{"compound": "ScV2", "space_group": "I4/mmm", "system": "(110) surface, 9.0 Å film", "method": "DFT-PBEsol", "work function [eV]": 4.03}
{"compound": "ZrZn", "space_group": "Pm-3m", "system": "Ga substituting for Zn, 1 in 16", "method": "DFT-HSE06", "remark": "doubtful: it includes the strain energy of another functional's geometry", "substitution energy [eV]": -0.51}
{"compound": "MnRuSe₂", "space_group": "#115", "method": "rVV10", "net magnetic moment [μB per atom]": 0.51}
{"compound": "3R-GaSe", "system": "lead substituting for gallium (site 2 of 2), site fraction 1/14", "method": "r2SCAN+rVV10+SOC", "remark": "doubtful: it includes the strain energy of another functional's geometry", "substitution energy [eV]": 1.99}
{"compound": "Ca2LaPt2", "space_group": "I4/mmm", "method": "DFT-PBEsol", "volume [Å³ per atom]": 24.7}
{"compound": "FeZnSn2O6", "space_group": "R3", "system": "neutral Fe vacancy, 40-atom cell, from the pure elements", "method": "WC", "remark": "doubtful: it includes the strain energy of another functional's geometry", "formation energy [eV]": 0.73}
{"compound": "Y6VO12", "space_group": "R-3", "system": "neutral Cu interstitial, 38-atom cell", "method": "WC", "density of states within about 0.4 eV of the Fermi level [states/eV per atom]": 0.083, "spin polarisation near the Fermi level [%]": -73.82, "net spin moment of the cell [μB]": 1, "largest spin moment on one atom [μB]": 0.516}
{"compound": "AuNb₂Ta₃", "space_group": "#123", "system": "neutral niobium on the gold site, 24-atom simulation cell, with respect to the elemental phases", "method": "DFT-HSE06", "remark": "doubtful: it includes the strain energy of another functional's geometry", "formation energy [eV]": -0.14}
{"compound": "Al₂AsGaN₂", "space_group": "#1", "method": "HSE12s+SOC", "density of states within about 0.4 eV of the Fermi level [states/eV per atom]": 0.037}
{"compound": "CuGe₂P₃", "space_group": "#9", "method": "DFT-r2SCAN", "lattice constant a [Å]": 6.535, "lattice constant b [Å]": 11.35, "lattice constant c [Å]": 6.549}
{"compound": "Pd₇Ta", "space_group": "#12", "system": "neutral palladium-site vacancy (next to 10 Pd and 2 Ta), Pd-rich case, periodic cell with 32 atoms", "method": "MACE-MPA-0 (machine-learned potential)", "formation energy [eV]": 1.82}
{"compound": "Ga₃InSb₄", "space_group": "#6", "system": "neutral antimony-site vacancy (site 2 of 4), supercell of 32 atoms", "method": "DFT-PBEsol", "calculated gap between filled and empty levels [eV]": 0.000}